DFT results

Compound	System	Method	Remark	Log10 of the forward rate constant in s⁻¹ (200 °C)	Log10 of the forward rate constant in s⁻¹ (300 °C)	Log10 of the forward rate constant in s⁻¹ (400 °C)	Log10 of the backward rate constant in s⁻¹ (300 °C, per site at unit coverages)
the reaction SiH3SiH2* → SiH3* + SiH2* on Mo(111)	-	harmonic transition-state theory on RPBE//rev-vdW-DF2	-	10.6	10.9	11.1	-4.1
O<sub>2</sub>* dissociation to 2 O* on Ru(0001) pre-covered with 11.8 O atoms/nm²	1.02 nm² cell	harmonic transition-state theory on RPBE//rev-vdW-DF2	-	11.2	11.5	11.7	-10.6
CHC(a) → CH(a) + C(a) on Rh(111) precovered with 4.0 × 10¹⁴ I atoms/cm²	1.01 nm² cell	harmonic transition-state theory on optB88-vdW//rev-vdW-DF2	the same calculation in rev-vdW-DF2 missed its lab check on clean surfaces' barriers; the saddle has no imaginary mode on a rigid slab; the barrier may be too low, as DFT didn't follow the whole path	4.6	6.1	7.2	2.8